Computed values

CdZn2S2Te (Imm2) | LDA (remark: doubtful: it includes the strain energy of another functional's geometry) | formation enthalpy: -0.61 eV atom⁻¹
Hf2TiPt9 (P4/mmm), neutral N_i center, 24-atom cell, from the pure elements | PBEsol | ΔEf: 2.40 eV
Hf3Zr3Nb2N8 (C2/m), neutral Nb vacancy, 48-atom cell | r²SCAN | mean radial displacement of the defect's first coordination shell (positive outward): 0.020 Å | maximum change in position of a host atom: 0.103 Å
Ba2ScP2 (C2/c), Se_P center, 1 in 12 | PBEsol | energy of substitution: -0.63 eV
(101)-oriented TaNb2Mo3 surface (P4/mmm), 9.1 Å film | PBEsol | surface energy γ: 3.29 J/m2
Mg2Mo3O8 (P63mc) | HSE06 (remark: doubtful: this method may have relaxed the cell to another structure than the given one) | formation enthalpy: -2.20 eV atom⁻¹
(110)-oriented Sc3Au2Cu surface (P4/mmm), 7.0 Å film | r²SCAN | average DOS within approximately ±0.2 eV of the Fermi level: 0.805 states/eV per atom
CuSiAsS (R3m) | PET-OMAD-S (machine-learned potential) (remark: without LO-TO splitting) | highest Γ-point phonon frequency: 546 cm⁻¹
(001)-oriented AuAg4 surface (I4/mmm), 10.3 Å film | r2SCAN+SOC | calculated energy band gap: 0.00 eV
CrAl (Fd-3m) | r²SCAN | lattice parameter a: 6.038 Å
BaNiGe2 (R-3m), (10-10) surface, 11.7 Å film | HSE06 (remark: doubtful: it includes the strain energy of another functional's geometry) | surface energy γ: 0.86 J/m2
Ba2Pd4SnSb3 (C222), Pt_Pd center (site 2 of 3), 1 in 12 | PBEsol | energy of substitution: 0.09 eV